Within r2SCAN + SOC, Zr3Fe2Pd (space group P4/mmm) is found to have an orbital moment per Fe atom (M ∥ a) of 0.040 Bohr magnetons.
Within r2SCAN+rVV10, barium phosphide (Ba2P) (space group Cmce) is found to have a product of resistivity and electron mean free path along the least favourable axis of 659 ×10⁻¹⁶ Ω m².
Substitutional chlorine on the oxygen site in Ca2Ge3O8 (space group C2/m) (most favourable growth environment for this defect, position 4i, (x, y, z) = (0.39, 0, 0.54)) was studied in r2SCAN with HSE06 band edges, where its defect formation energy with E_F halfway between the VBM and CBM equals 1.02 eV.
Within r2SCAN, lithium iridium oxide (Li2IrO4) (space group C2/m) is found to have a zz component of the Ir electric-field-gradient tensor in its principal axis system of -9.54 ×10²¹ V/m² and an asymmetry parameter of the electric field gradient at Ir of 0.68.
Within r2SCAN, Au-197 Mossbauer data on Zr-Au-Zn compound Zr3Au2Zn4 (space group C2/m) is found to have a QS(Au) of 2.36 mm/s, a zz component of the Au electric-field-gradient tensor in its principal axis system of 22.3 ×10²¹ V/m² and an asymmetry parameter of the electric field gradient at Au of 0.01.
Electrons in BaGeS2 (space group P21/c) was studied in r2SCAN + SOC, where its max. power factor/τ (T = 300 K) equals 15 ×10¹⁰ W/(m K² s), its max. power factor/τ (T = 600 K) equals 35 ×10¹⁰ W/(m K² s) and its max. power factor/τ (T = 900 K) equals 50 ×10¹⁰ W/(m K² s).
Within r2SCAN, the 197Au Mössbauer spectrum of Sr3Pt2Au (space group Cmmm) is found to have a QS(Au) of 0.22 mm/s, a zz component of the Au electric-field-gradient tensor in its principal axis system of 1.99 ×10²¹ V/m² and an asymmetry parameter of the electric field gradient at Au of 0.50.
Within r2SCAN + SOC, the La-Fe-Au compound La5Fe2Au (space group I4/mcm) is found to have an iron orbital moment m_orb for S ∥ c of 0.048 Bohr magnetons and an orbital moment per Fe atom (M ∥ a) of 0.040 Bohr magnetons.